Computed values

HfSeTe, neutral hafnium monovacancy in a sheet, in-plane strain εxx = εyy = +4.8%, 36 atoms per cell, elemental reference states; DFT-PBE; formation energy E_f: 4.95 eV
monoclinic Si4GeSn3 in P2, monoclinic, neutral silicon monovacancy (site 2 of 3), 32-atom supercell, elemental reference states; DFT-PBEsol (remark: doubtful: it includes the strain energy of another functional's geometry); formation energy E_f: 1.46 eV
orthorhombic Al6P2AsSb3 in Pmm2, orthorhombic, neutral aluminum monovacancy (site 6 of 6), 48-atom supercell, elemental reference states; DFT-r2SCAN (remark: doubtful: it includes the strain energy of another functional's geometry); formation energy E_f: 3.60 eV
hexagonal NbSiC2 in P63mc, hexagonal, neutral oxygen interstitial, 32-atom supercell, elemental reference states; SCAN (remark: doubtful: it includes the strain energy of another functional's geometry); formation energy E_f: -1.48 eV
MgCu2-type CeAl2, neutral aluminum monovacancy, 24-site supercell, μ_Al at the Al-rich limit; DFT-PBEsol; formation energy E_f: 2.07 eV
rhombohedral cesium calcium hydride CsCaH3 in R-3m, rhombohedral, neutral calcium monovacancy, (111) biaxial strain ε = -1% (indexed on the ordered crystal's axes), 45 atoms per cell, elemental reference states; DFT-r2SCAN; formation energy E_f: 7.70 eV
monoclinic SnSi3Ge4 in Cm, monoclinic, neutral silicon-on-germanium antisite defect (site 2 of 4), 32-atom supercell, elemental reference states; DFT-PBEsol (remark: doubtful: it includes the strain energy of another functional's geometry); formation energy E_f: 0.08 eV
WTiSe2Te2 in P-6m2, neutral F interstitial, 24-atom cell, from the pure elements; PET-MAD-S 1.6 (machine-learned potential) (remark: doubtful: it includes the strain energy of another functional's geometry); formation energy E_f: -1.37 eV